Simulation summary

r²SCAN+SOC predicts that a neutral S vacancy (next to 6 Sc) in Sc2ZrS3 (P63/mmc) (36-atom cell, from the pure elements) (remark: doubtful: it includes the strain energy of another functional's geometry) has a formation energy of 4.18 eV. vdW-DF2 gives GaRh<sub>2</sub>BaAs (I4mm, #107) a density of states within about 0.4 eV of the Fermi level of 0.356 states/eV per atom. r²SCAN+rVV10 gives the Pb<sub>2</sub>MgS<sub>2</sub>Se (11-20) surface (P3m1, #156) (4.1 Å thin film) a theoretical band gap of 2.75 eV. r²SCAN+D3(BJ)-ATM predicts that a Sb substitutional on Bi in Bi<sub>2</sub>MgO<sub>6</sub> (P4<sub>2</sub>/mnm, #136) (1-in-8 replacement) has a substitution energy of -2.44 eV. SevenNet-l3i5 (machine-learned potential) gives In<sub>4</sub>RhLa<sub>3</sub> (Im-3m, #229) a volume of 27.9 Å³/atom. r2SCAN gives a neutral Ba antisite on the Y site in Zn<sub>2</sub>YBaGe<sub>2</sub> (P6<sub>3</sub>/mmc, #194) (36-atom host supercell) a density of states within about 0.4 eV of the Fermi level of 0.475 states/eV per atom. HSE06 gives Zn<sub>3</sub>BeTe<sub>4</sub> (P-43m, #215) a theoretical widest gap near the Fermi level of 2.712 eV and a theoretical gap between filled and empty levels of 2.712 eV. MACE-MPA-0 (machine-learned potential) predicts that Ni<sub>5</sub>PtCoFe<sub>5</sub> (Cm, #8) has a shear modulus (Hill average) of 81.17 GPa, a Young's modulus (Hill average) of 213.0 GPa, a highest zone-centre vibration of the computed cell of 242.4 cm⁻¹, an energy of mixing from Fe5Pt2Ni5 and Fe5Co2Ni5 in the C2/m structure of -1.952 meV/atom, a Poisson's ratio (Hill average) of 0.312 and a longitudinal speed of sound in a polycrystal of 5.554 km/s. HSE06 predicts that LaCaSe<sub>2</sub> (I4<sub>1</sub>/amd, #141) has a theoretical band gap of 0.00 eV. vdW-DF-cx predicts that Ni<sub>2</sub>Y<sub>5</sub>Te (Fmmm, #69) has a density of states within about 0.4 eV of the Fermi level of 1.007 states/eV per atom. HSE06 gives GaMnMoC (P6<sub>3</sub>mc, #186) a largest spin moment on one atom of 3.191 μB. r²SCAN+SOC gives a neutral Pd antisite on the Si site in Pd<sub>8</sub>Si<sub>2</sub>P (P-1, #2) (33-atom supercell, elemental reference states) (remark: doubtful: it includes the strain energy of another functional's geometry) a formation energy of 2.93 eV. PBEsol predicts that the Ga<sub>2</sub>AuPtLa (110) surface (P4/nmm, #129) (4.4 Å thin film) has a density of states within about 0.2 eV of the Fermi level of 0.520 states/eV per atom. optB88-vdW predicts that the Zr<sub>2</sub>HfN (010) surface (Immm, #71) (10.9 Å thin film) has a density of states within about 0.2 eV of the Fermi level of 0.721 states/eV per atom. r2SCAN predicts that a neutral Zr vacancy in Zr2TiC3 (I4/mmm) (30-atom cell, from the pure elements) has a formation energy of 9.40 eV. PBEsol predicts that a Ge substitutional on In in InZnHf<sub>4</sub>C<sub>2</sub> (P-6m2, #187) (1-in-4 replacement) has a substitution energy of -0.36 eV.